| crystal | case | method | remark | result |
|---|---|---|---|---|
| O vacancy with added H and OH near the interface of SiO2 on Si(001) (model 3) | 5.6 Å deep in a-SiO₂, measured from interface 1 | HISS | one site in one model; a lower structure may be missing; not checked against measurements | binding energy (positive if bound) relative to a free H atom and a free OH radical (charge 0 before and after) 7.90 eV; binding energy (positive if bound) relative to a free H atom and a free OH radical (Fermi level at mid-gap of Si) 7.90 eV; binding energy (positive if bound) relative to a free H atom and a free OH radical (Fermi level at the CBM of Si) 7.90 eV |
| Nb in place of one Si atom 3.1 Å below the Ni-terminated δ-Ni2Si(100) surface | axes b < a < c | r2SCAN+rVV10 on rescaled rev-vdW-DF2 geometries | the same calculation in rev-vdW-DF2 missed its lab check on pure metals; the clean slab may be magnetic | ΔE_sub (Nb from Nb(s), Si to Si(s)) 1.92 eV |
| single interstitial Ag atom in a-Si₄O₅N₂ | in the +1 charge state, mean over the most stable site of each cell | DFT (r2SCAN) | this method missed its lab check; a learned potential made the glass | distance between Ag and the closest atom 2.25 Å |
| clean Si(001)-(2×1) modelled with a four-dimer supercell | neutral S atom on Si's site, surface cell area 1.18 nm² | r2SCAN+rVV10 | - | average S–host bond length in the topmost atomic layer 2.34 Å; ⟨d(S–host)⟩ for S in atomic layer 2 2.40 Å; mean S–host bond length at a layer-3 site between the dimer rows 2.46 Å; mean host–S bond length for substitutional S in the third atomic layer under a dimer row 2.38 Å; average S bond length to host neighbours, layer 9 2.44 Å |